Calculated properties

trigonal CsAu₃Se₂ (P3̄m1, trigonal), biaxially strained by -2.25% in the (101̄0) plane / DFT (PBE) / lowest optical-branch frequency at the BZ center (negative for an imaginary mode) 25.69 cm-1
orthorhombic CdZn₃Sn₂O₈ (Imm2, orthorhombic) / MACE-MPA-0 (machine-learned potential) / lowest optical-branch frequency at the BZ center (negative for an imaginary mode) 73.88 cm-1
orthorhombic TaInB₄ (Pmmm, orthorhombic) / MACE-MPA-0 (machine-learned potential) / lowest optical-branch frequency at the BZ center (negative for an imaginary mode) -160.6 cm-1
tetragonal Hf₃Ti₅N₈ (P4̄m2, tetragonal) / SevenNet-l3i5 (machine-learned potential) / lowest optical-branch frequency at the BZ center (negative for an imaginary mode) 100.4 cm-1
orthorhombic VTi₂Si₆ (Fmmm, orthorhombic) / SevenNet-l3i5 (machine-learned potential) / lowest optical-branch frequency at the BZ center (negative for an imaginary mode) 50.74 cm-1
pyrite-type OsS2 (Pa-3) / BLYP / lowest optical-branch frequency at the BZ center (negative for an imaginary mode) 125.5 cm-1
rhombohedral double perovskite Ba₂BiTaO₆ / MACE-MPA-0+D3(BJ) (machine-learned potential) / lowest optical-branch frequency at the BZ center (negative for an imaginary mode) 31.07 cm-1
monoclinic FePtNi₂ (P2/m, monoclinic) / MACE-MPA-0 (machine-learned potential) / lowest optical-branch frequency at the BZ center (negative for an imaginary mode) 84.82 cm-1